1. gas-phase ion-pair formation e⁻ + Nb(O)HEt2 → Nb(O)Et2⁺ + H⁻ + e⁻: ωB97M-V//ωB97X-D3(BJ) (remark: not checked against measurements) thermodynamic threshold energy at 0 K 8.68 eV
2. the gas-phase dissociative ionization e⁻ + SeCl(OtBu) → SeCl + OtBu⁺ (rearranged) + 2 e⁻: CCSD(T)//ωB97X-D3(BJ) (remark: not checked against measurements) thermodynamic threshold energy at 0 K 8.42 eV
3. gas-phase ion-pair formation e⁻ + CrO2H(NMe2) → Cr(O)H(NMe2)⁺ + O⁻ + e⁻: r2SCAN-D4//ωB97X-D3(BJ) (remark: not checked against measurements; the double hybrid and the other functionals disagree) thermodynamic threshold energy at 0 K 12.26 eV
4. SnCl2(OSiH3)⁺ + Cl + 2e⁻ channel in electron ionization of gaseous SnCl3(OSiH3): CCSD(T)//ωB97X-D3(BJ) (remark: not checked against measurements) thermodynamic threshold energy at 0 K 12.02 eV
5. ZrCl3(hmds) + e⁻ → ZrCl3 + hmds⁻ DEA channel in the gas phase, hmds: bis(trimethylsilyl)amido: r2SCAN-D4//ωB97X-D3(BJ) (remark: not checked against measurements) thermodynamic threshold energy at 0 K 1.98 eV
6. the gas-phase dissociative electron attachment e⁻ + Sc(OH)(OEt)2 → Sc(OEt)2 + OH⁻: r2SCAN-D4//ωB97X-D3(BJ) (remark: not checked against measurements) thermodynamic threshold energy at 0 K 3.65 eV
7. gas-phase dissociative ionization e⁻ + YCp2(SiH3) → YCp(SiH3)⁺ + Cp + 2 e⁻: r2SCAN-D4//ωB97X-D3(BJ) (remark: not checked against measurements) thermodynamic threshold energy at 0 K 10.04 eV
8. gas-phase dissociative attachment (e + SbCl2(NiPr2) → NiPr2⁻ + SbCl2): B2GP-PLYP-D3(BJ)//ωB97X-D3(BJ) (remark: not checked against measurements) thermodynamic threshold energy at 0 K 1.74 eV
9. gas-phase reaction e + TiF4(AsH3) → AsH3⁺ + TiF4 + 2e: CCSD(T)//ωB97X-D3(BJ) (remark: not checked against measurements; some of this molecule's thresholds have a large triples correction) thermodynamic threshold energy at 0 K 9.83 eV
10. gas-phase dissociative electron attachment e⁻ + TeMe(NHtBu) → TeMe⁻ + NHtBu: B2GP-PLYP-D3(BJ)//ωB97X-D3(BJ) (remark: not checked against measurements) thermodynamic threshold energy at 0 K 0.43 eV
11. gas-phase dissociative electron attachment e⁻ + ScH(OiPr)2 → ScH(OiPr)⁻ + OiPr: ωB97M-V//ωB97X-D3(BJ) (remark: not checked against measurements) thermodynamic threshold energy at 0 K 4.45 eV
12. gas-phase dissociative electron attachment e⁻ + MnCp(CO)(CNMe) → MnCp(CO) + CNMe⁻ (as loosely held pieces), CNMe: methyl isocyanide: ωB97M-V//ωB97X-D3(BJ) (remark: not checked against measurements; a ground state's spin is unsure) thermodynamic threshold energy at 0 K 1.27 eV
13. gas-phase dissociative electron attachment e⁻ + Ni(MeCp)H → NiH⁻ + MeCp: CCSD(T)//ωB97X-D3(BJ) (remark: not checked against measurements; a ground state's spin is unsure) thermodynamic threshold energy at 0 K 2.68 eV
14. gas-phase dissociative electron attachment e⁻ + CrCp(OH) → CrCp⁻ + OH: PBE0-D3(BJ)//ωB97X-D3(BJ) (remark: not checked against measurements) thermodynamic threshold energy at 0 K 3.44 eV
15. gas-phase dissociative electron attachment e⁻ + Hf(SiH3)(NMe2)3 → Hf(SiH3)(NMe2)2⁻ + NMe2: B2GP-PLYP-D3(BJ)//ωB97X-D3(BJ) (remark: not checked against measurements; a ground state's spin is unsure) thermodynamic threshold energy at 0 K 4.19 eV
16. the gas-phase dissociative ionization e⁻ + GeMe3(NiPr2) → GeMe2(NiPr2) + CH3⁺ + 2 e⁻: ωB97M-V//ωB97X-D3(BJ) (remark: not checked against measurements) thermodynamic threshold energy at 0 K 13.02 eV
17. gas-phase ion-pair formation e⁻ + VCpF → VCp⁺ + F⁻ + e⁻: PBE0-D3(BJ)//ωB97X-D3(BJ) (remark: not checked against measurements) thermodynamic threshold energy at 0 K 8.93 eV
18. gas-phase dissociative ionization e⁻ + SeMe(tBu) → Se(tBu)⁺ + CH3 + 2 e⁻: B2GP-PLYP-D3(BJ)//ωB97X-D3(BJ) (remark: not checked against measurements) thermodynamic threshold energy at 0 K 10.94 eV
19. gas-phase dissociative ionization e⁻ + SiF3(NHtBu) → SiF3 + NHtBu⁺ (rearranged) + 2 e⁻: CCSD(T)//ωB97X-D3(BJ) (remark: not checked against measurements) thermodynamic threshold energy at 0 K 9.96 eV
20. gas-phase dissociative ionization e⁻ + TeMePh → TeMe + Ph⁺ + 2 e⁻: PBE0-D3(BJ)//ωB97X-D3(BJ) (remark: not checked against measurements) thermodynamic threshold energy at 0 K 10.89 eV
21. the gas-phase dissociative ionization e⁻ + Nb(SiMe3)Cl4 → NbCl4⁺ + SiMe3 + 2 e⁻: PBE0-D3(BJ)//ωB97X-D3(BJ) (remark: not checked against measurements) thermodynamic threshold energy at 0 K 9.34 eV
22. gas-phase dissociative electron attachment e⁻ + Se(tBu)2 → Se(tBu) + tBu⁻: PBE0-D3(BJ)//ωB97X-D3(BJ) (remark: not checked against measurements) thermodynamic threshold energy at 0 K 2.48 eV
23. gas-phase dissociative electron attachment e⁻ + MnCp(CO)2(N2) → Mn(CO)2(N2)⁻ + Cp: ωB97M-V//ωB97X-D3(BJ) (remark: not checked against measurements; the double hybrid and the other functionals disagree; a ground state's spin is unsure; spin-contaminated) thermodynamic threshold energy at 0 K 3.36 eV
24. the gas-phase ion-pair formation e⁻ + AlMe2(iPr-amd) → AlMe2⁺ + iPr-amd⁻ + e⁻, iPr-amd: N,N'-diisopropylacetamidinato: PBE0-D3(BJ)//ωB97X-D3(BJ) (remark: not checked against measurements) thermodynamic threshold energy at 0 K 9.49 eV
25. FeCl(CO)2 + Cl⁺ + 2e⁻ channel in the electron ionization of gas-phase FeCl2(CO)2: CCSD(T)//ωB97X-D3(BJ) (remark: not checked against measurements; a ground state's spin is unsure) thermodynamic threshold energy at 0 K 16.40 eV
26. gas-phase ion-pair formation e⁻ + Ru(vtms)(CO)3 → Ru(CO)3⁻ + SiMe3(vinyl)⁺ + e⁻, vtms: vinyltrimethylsilane: ωB97M-V//ωB97X-D3(BJ) (remark: not checked against measurements) thermodynamic threshold energy at 0 K 9.24 eV
27. gas-phase process WOCl4·py + e⁻ → WOCl4⁻ + py⁺ + e⁻, py: pyridine: ωB97M-V//ωB97X-D3(BJ) (remark: not checked against measurements) thermodynamic threshold energy at 0 K 6.32 eV
28. PCl2(hmds) + e⁻ → PCl2 + hmds⁻ DEA channel in the gas phase, hmds: bis(trimethylsilyl)amido: r2SCAN-D4//ωB97X-D3(BJ) (remark: not checked against measurements) thermodynamic threshold energy at 0 K 0.89 eV
29. the gas-phase dissociative electron attachment e⁻ + Si(OMe)3(dmp) → Si(OMe)3⁻ + dmp, dmp: 3-dimethylaminopropyl: ωB97M-V//ωB97X-D3(BJ) (remark: not checked against measurements) thermodynamic threshold energy at 0 K 2.61 eV
30. gas-phase dissociative ionization e⁻ + P(NH2)(OtBu)2 → P(NH2)(OtBu)⁺ + OtBu + 2 e⁻: B2GP-PLYP-D3(BJ)//ωB97X-D3(BJ) (remark: not checked against measurements) thermodynamic threshold energy at 0 K 9.68 eV
31. the gas-phase dissociative electron attachment e⁻ + TeH(NiPr2) → Te(NiPr2)⁻ + H: CCSD(T)//ωB97X-D3(BJ) (remark: not checked against measurements) thermodynamic threshold energy at 0 K 0.89 eV
32. gas-phase dissociative electron attachment e⁻ + Pt(MeCp)HMe2 → Pt(MeCp)Me2 + H⁻: r2SCAN-D4//ωB97X-D3(BJ) (remark: not checked against measurements) thermodynamic threshold energy at 0 K 2.14 eV